First-principles data

IrAl₈ (space group I4/mmm, no. 139) by SCAN → N(E) within ~0.2 eV of EF 0.417 states/eV per atom
ZrRhPdCo (space group Pmmm, no. 47) by DFT (PBEsol) → atomic volume 14.5 Å³/atom